compound & symmetry & case & method & root-mean-square displacement of Cd along one axis at 298 K by r2SCAN [Å] \\
\hline
CdMg2Se3 & Cc & element: Cd & r²SCAN+rVV10, harmonic & 0.144 \\